Computed values

r²SCAN+rVV10 predicts that a Sn atom (bonded to O of the surface) of reacted SnCl4 (split into Cl3Sn (on O and Ru) and Cl (on Ru)) on 0.25 ML O(hcp)/Ru(0001)-(2×2) (at a coverage of 0.99/nm²) (remark: other products may be lower) has a Sn(adsorbate)-O(surface) bond distance of 2.06 Å and a height above the topmost non-hydrogen atom of the adsorbate-free surface of 2.0 Å.